Task: estimate the r2SCAN+U result for Ba1 Mn3 O24 Sr7 Ti5 (Cm, #8).
Answer: Pugh's ductility index (B/G) 1.51, longitudinal speed of sound 7.94 km s⁻¹, vt 4.70 km s⁻¹, average elastic wave velocity vm 5.21 km s⁻¹, Debye temperature (ΘD) 683 K and minimal lattice thermal conductivity (k_min) 1.9 W m⁻¹ K⁻¹